{"compound": "Ga7P4As2Sb", "space_group": "Cm", "system": "neutral vacancy on the Ga sublattice (site 2 of 7), 42-atom simulation cell, with respect to the elemental phases", "method": "PBEsol", "remark": "doubtful", "E_f [eV]": 3.55}
{"compound": "TaHfS2Te2", "space_group": "P3m1", "system": "neutral vacancy on the Hf sublattice, 24-atom simulation cell, with respect to the elemental phases", "method": "N12", "remark": "doubtful: it includes the strain energy of another functional's geometry", "E_f [eV]": 4.16}
{"compound": "Au4RhMg2", "space_group": "I4/mmm", "system": "neutral Rh-on-Au antisite defect, 28-atom simulation cell, with respect to the elemental phases", "method": "r2SCAN", "E_f [eV]": 0.90}
{"compound": "Al7Ti3", "space_group": "P-1", "system": "neutral Al-on-Ti antisite defect (next to 10 Al and 2 Ti), Al-rich case, periodic cell with 30 atoms", "method": "OFR2", "remark": "doubtful: it includes the strain energy of another functional's geometry", "E_f [eV]": 0.04}
{"compound": "TaIr7", "space_group": "Fm-3m", "system": "neutral Ir vacancy (next to 10 Ir and 2 Ta), 32-atom cell, Ta-rich", "method": "r²SCAN+SOC", "remark": "doubtful: it includes the strain energy of another functional's geometry", "E_f [eV]": 1.89}
{"compound": "CuAu6Pd", "space_group": "P4/mmm", "system": "neutral vacancy on the Au sublattice (next to 8 Au and 4 Cu), 32-atom simulation cell, with respect to the elemental phases", "method": "HSE06", "remark": "doubtful: it includes the strain energy of another functional's geometry", "E_f [eV]": 0.66}
{"compound": "Ga5ZnO8", "space_group": "I-4m2", "system": "neutral Zn-on-Ga antisite defect (4-fold site), 28-atom simulation cell, with respect to the elemental phases", "method": "HSE06", "remark": "doubtful: it includes the strain energy of another functional's geometry", "E_f [eV]": -1.94}
{"compound": "SnAu2Ba2As", "space_group": "P-6m2", "system": "neutral vacancy on the Au sublattice (next to 3 As), 24-atom simulation cell, with respect to the elemental phases", "method": "PBEsol", "E_f [eV]": 0.98}
{"compound": "La2AsSb", "space_group": "P63/mmc", "system": "neutral Sb vacancy, 32-atom cell, from the pure elements", "method": "HSE06", "remark": "doubtful: it includes the strain energy of another functional's geometry", "E_f [eV]": 3.08}
{"compound": "Al2Ga4PAs5", "space_group": "P1", "system": "neutral As-on-Al antisite defect (site 1 of 2), 24-atom simulation cell, with respect to the elemental phases", "method": "PET-MAD-S 1.6 (machine-learned potential)", "E_f [eV]": 2.61}
{"compound": "NpSi3", "space_group": "P4/mmm", "system": "neutral Si vacancy (site 1 of 2), 32-atom cell, Si-rich", "method": "LDA", "remark": "doubtful: it includes the strain energy of another functional's geometry", "E_f [eV]": 2.08}
{"compound": "Al3PtRu2", "space_group": "Cmmm", "system": "neutral N interstitial, 24-atom simulation cell, with respect to the elemental phases", "method": "HSE06", "remark": "doubtful: it includes the strain energy of another functional's geometry", "E_f [eV]": 1.76}
{"compound": "Sn3Ag2La2", "space_group": "P2_1/m", "system": "neutral vacancy on the Sn sublattice (6-fold site), 28-atom simulation cell, with respect to the elemental phases", "method": "SG4", "remark": "doubtful: it includes the strain energy of another functional's geometry", "E_f [eV]": 2.69}
{"compound": "Li2RbF3", "space_group": "I4/mmm", "system": "neutral vacancy on the F sublattice (4-fold site), 30-atom simulation cell, with respect to the elemental phases", "method": "SevenNet-0 (machine-learned potential)", "E_f [eV]": 5.59}
{"compound": "W2TiMoS8", "space_group": "Pmm2", "system": "neutral S vacancy (next to 2 Ti and 1 W), 24-atom cell, from the pure elements", "method": "PET-MAD-S 1.6 (machine-learned potential)", "remark": "doubtful: it includes the strain energy of another functional's geometry", "E_f [eV]": 2.38}
{"compound": "Pd5Mo", "space_group": "Cmmm", "system": "neutral vacancy on the Mo sublattice, Mo-rich case, periodic cell with 36 atoms", "method": "PBEsol", "E_f [eV]": 1.43}
{"compound": "YAuBi2", "space_group": "P4/mmm", "system": "neutral Y-on-Bi antisite, 32-atom cell, from the pure elements", "method": "r2SCAN", "E_f [eV]": -1.99}
{"compound": "Al2GaN2As", "space_group": "P3m1", "system": "neutral vacancy on the As sublattice (site 1 of 2), 48-atom simulation cell, with respect to the elemental phases", "method": "PBEsol", "E_f [eV]": -0.91}
{"compound": "MnTi4Se8", "space_group": "I-4m2", "system": "neutral Ti self-interstitial, 26-atom simulation cell, with respect to the elemental phases", "method": "PBEsol", "E_f [eV]": -1.64}
{"compound": "Hf5Si4", "space_group": "P-31m", "system": "neutral O interstitial, Si-rich case, periodic cell with 54 atoms", "method": "r2SCAN", "remark": "doubtful", "E_f [eV]": -2.40}
{"compound": "VMoS2Se2", "space_group": "Pm", "system": "neutral vacancy on the Se sublattice (site 1 of 4), 24-atom simulation cell, with respect to the elemental phases", "method": "r2SCAN", "remark": "doubtful: it includes the strain energy of another functional's geometry", "E_f [eV]": 1.92}
{"compound": "Zn5CdS3Se3", "space_group": "Cm", "system": "neutral S-on-Se antisite defect (site 3 of 3), 36-atom simulation cell, with respect to the elemental phases", "method": "rVV10", "remark": "doubtful: it includes the strain energy of another functional's geometry", "E_f [eV]": -0.50}
{"compound": "GaCuPdO4", "space_group": "Imma", "system": "neutral vacancy on the Cu sublattice, 28-atom simulation cell, with respect to the elemental phases", "method": "r²SCAN+D3(BJ)-ATM", "remark": "doubtful: it includes the strain energy of another functional's geometry", "E_f [eV]": 1.71}
{"compound": "Mg5LaY2", "space_group": "I4/mmm", "system": "neutral La-on-Y antisite, 40-atom cell, from the pure elements", "method": "HSE06", "remark": "doubtful: it includes the strain energy of another functional's geometry", "E_f [eV]": 0.04}